{"formula": "InGaAl₂O₆", "sg": "R3, no. 146", "case": "at a pressure of 5 GPa", "xc": "PBEsol", "volume change [%]": -2.271}
{"formula": "PbSnAs₂", "sg": "R3m, no. 160", "case": "at a pressure of 2 GPa", "xc": "PBE+D3(BJ)", "volume change [%]": -7.488}
{"formula": "Ba₂TiPbO₆", "sg": "P4/mmm, no. 123", "case": "at a pressure of 16 GPa", "xc": "PBEsol", "volume change [%]": -8.606}
{"formula": "BeAl", "sg": "P-6m2", "case": "at 6 GPa", "xc": "LDA", "volume change [%]": -5.322}